With optB86b-vdW, we obtain for KAuI2 (P63/mmc) a calculated band gap of 2.81 eV.